Computed values

Calculations on a (110)-oriented surface of GaSb (gallium antimonide) (thickness t = 8.6 Å) with LAK (remark: doubtful: it includes the strain energy of another functional's geometry) yield a surface energy per unit area of 0.53 J/m^2.
With PBE, we obtain for a (100)-oriented surface of t-hafnium dioxide (thickness t = 16.2 Å) a surface energy per unit area of 1.16 J/m^2.
With PBEsol, we obtain for a (110)-oriented surface of Rh (metallic rhodium) (thickness t = 13.4 Å) a surface energy per unit area of 2.84 J/m^2.
With LDA, we obtain for a (100)-oriented surface of t-zirconium oxide (thickness t = 9.0 Å) (remark: doubtful: it includes the strain energy of another functional's geometry) a surface energy per unit area of 1.76 J/m^2. Measurements on ZrO2 (tetragonal, P42/nmc) find a mean surface energy of 0.9 J/m² (powder, nanostructure, surface enthalpy, nanocrystalline, area from XRD crystallite size, oxide melt solution calorimetry).
Calculations on the (001) surface of rock-salt NaCl [Fm-3m] (11.2 Å film) with PBEsol yield a surface energy per unit area of 0.17 J/m^2. Experimentally, it has a surface energy of 0.3 J/m² ((001) face, extrapolated to 0 K, cleavage or contact angle).
With Buckingham (force field), we obtain for the (001) surface of TiO2 [Pnma] (13.6 Å film) a surface energy per unit area of 0.74 J/m^2. Measurements on TiO2 (rutile, P42/mnm) find a mean surface energy of 2.2 J/m² (calorimetry).
With PBEsol, we obtain for a (010)-oriented surface of MgZn$_2$SeTe$_2$ [#44] (thickness t = 4.3 Å) a surface energy per unit area of 0.33 J/m^2.
With r2SCAN, we obtain for the (010) surface of Ta2O5 [Pmmn] (19.7 Å film) (remark: doubtful: it includes the strain energy of another functional's geometry) a surface energy per unit area of 0.87 J/m^2.
Calculations on a (101)-oriented surface of defect stannite zinc thiogallate (thickness t = 9.3 Å) with PBEsol yield a surface energy per unit area of 0.64 J/m^2.
With PET-OMat-S (machine-learned potential), we obtain for a (110)-oriented surface of LiCuH$_2$ [#122] (thickness t = 9.0 Å) a surface energy per unit area of 0.59 J/m^2.
With PET-OMat-S (machine-learned potential), we obtain for the (010) surface of SnGe2STe2 [Cm] (8.4 Å film) a surface energy per unit area of 0.22 J/m^2.
Calculations on a (100)-oriented surface of ordered GaAs$_{0.8}$Sb$_{0.2}$ [#44] (thickness t = 8.2 Å) with PBE (remark: doubtful: it includes the strain energy of another functional's geometry) yield a surface energy per unit area of 0.50 J/m^2.
With WC, we obtain for a (100)-oriented surface of Mg$_3$F$_2$Br$_4$ [#139] (thickness t = 7.7 Å) (remark: doubtful: it includes the strain energy of another functional's geometry) a surface energy per unit area of 0.13 J/m^2.
Calculations on a (11$\bar{2}$0)-oriented surface of Nb$_4$CNS$_2$ [#164] (thickness t = 8.3 Å) with PBE yield a surface energy per unit area of 1.49 J/m^2.
With LDA, we obtain for a (11$\bar{2}$0)-oriented surface of ordered In$_{0.2}$Ga$_{0.8}$P [#160] (thickness t = 7.8 Å) (remark: doubtful: it includes the strain energy of another functional's geometry) a surface energy per unit area of 0.92 J/m^2.
With SevenNet-0 (machine-learned potential), we obtain for a (100)-oriented surface of KHg$_2$ [#74] (thickness t = 10.2 Å) a surface energy per unit area of 0.13 J/m^2.
With LAK, we obtain for a (110)-oriented surface of TiSiO$_4$ (titanium orthosilicate) [#44] (thickness t = 14.6 Å) (remark: doubtful: it includes the strain energy of another functional's geometry) a surface energy per unit area of 1.43 J/m^2.
Calculations on the (110) surface of AlN [F-43m] (7.8 Å film) with MACE-MPA-0 (machine-learned potential) yield a surface energy per unit area of 2.19 J/m^2.
Calculations on a (11$\bar{2}$0)-oriented surface of WC-type tantalum monocarbide (thickness t = 7.6 Å) with RPBE (remark: doubtful: it includes the strain energy of another functional's geometry) yield a surface energy per unit area of 2.54 J/m^2. When TaC (phase not stated) is measured, the mean surface energy is 1.29 J/m² (1373 K).
With PBE, we obtain for a (001)-oriented surface of Ta$_3$Ge$_5$Si [#5] (thickness t = 6.8 Å) a surface energy per unit area of 1.72 J/m^2.
With PBE, we obtain for a (100)-oriented surface of ThCr2Si2-type BaPd$_2$As$_2$ (thickness t = 9.0 Å) a surface energy per unit area of 0.62 J/m^2.
Calculations on the (11-20) surface of LiNiO6I [P312] (7.5 Å film) with PBE yield a surface energy per unit area of 1.24 J/m^2.
Calculations on a (111)-oriented surface of Cu3Au-type PtCu$_3$ (thickness t = 4.3 Å) with PBE yield a surface energy per unit area of 1.45 J/m^2.
Calculations on a (100)-oriented surface of ordered Mg$_{0.8}$Zn$_{0.2}$S [#12] (thickness t = 10.6 Å) with vdW-DF-cx (remark: doubtful: it includes the strain energy of another functional's geometry) yield a surface energy per unit area of 1.51 J/m^2.